Computed values

Formula  Space group  Method  Remark  Formation energy [eV/atom]
Cs2NaInBr2Cl4  I4/mmm, tetragonal  r2SCAN+D3(BJ)  -  -2.0
Ba3SrCaO5  Cm, monoclinic  HSE06  -  -2.6
LaPd2Al  R-3m  LDA  -  -0.9
Ba4SeS2Te  Pmmm, orthorhombic  r2SCAN  -  -2.3
MgYZn2Ga  I-4m2, tetragonal  HSE06  -  -0.4
Na4LiInO4  C2, monoclinic  r2SCAN  -  -1.5
LaCu4In  Cmmm, orthorhombic  r2SCAN  -  -0.2
TlCdRhI6  P312, trigonal  SCAN  doubtful: it includes the strain energy of another functional's geometry  -0.7